First-principles data

Calculations on perovskite yttrium scandate with LDA (remark: doubtful: it includes the strain energy of another functional's geometry) yield a formation energy of -3.97 eV per atom.
Calculations on monoclinic SnSi7C2 in Cm with PBEsol yield a density of states within about 0.4 eV of the Fermi level of 0.079 states/eV per atom.
Calculations on a neutral V_Te center in michenerite (PdBiTe) (24-atom cell) with r2SCAN yield a mean outward shift of the defect site's first shell of neighbours of -0.082 Å and a largest shift of a host atom of 0.487 Å.
With HISS, we obtain for the (100) monoclinic YSc4AlN6 surface in C2/m (9.5 Å film) an ionization energy of 4.02 eV.
With GAM, we obtain for the (101) tetragonal Mg2Sc2Ir4B surface in I4/mmm (9.4 Å film) a calculated band gap of 0.00 eV.
With r2SCAN, we obtain for the (010) arsenopyrite-type FeAsSe surface (14.5 Å film) a work function of 4.68 eV.
With r2SCAN+D3(BJ), we obtain for a Br_Te center in trigonal Hf3S3Se2Te in P3m1 (1 in 4) a lattice constant a of 3.708 Å, a lattice constant c of 18.44 Å, a mean distance from the doped site to its 3 nearest neighbours of 2.766 Å and a change in volume per atom of -0.884 %.
Calculations on a neutral C_i center in orthorhombic RuIrO4 in Cmmm (24-atom cell, from the pure elements) with SevenNet-l3i5 (machine-learned potential) yield a formation energy of 2.70 eV.
With r2SCAN, we obtain for orthorhombic Sr2InGaO5 in Ima2 (remark: doubtful) a hole mass (harmonic mean over directions) of 0.717 m_e.
With LDA, we obtain for a neutral V_Se center (site 2 of 3) in monoclinic HgZn5S3Se3 in Pm (24-atom cell, from the pure elements) (remark: doubtful: it includes the strain energy of another functional's geometry) a formation energy of 4.13 eV.
Calculations on the (100) tetragonal Zr4CoPt surface in I422 (6.5 Å film) with r2SCAN yield a density of states within about 0.2 eV of the Fermi level of 1.156 states/eV per atom.
With TASK, we obtain for Rb3AuBr2 in I4/mmm a calculated widest gap near the Fermi level of 4.895 eV and a calculated gap between filled and empty levels of 4.895 eV.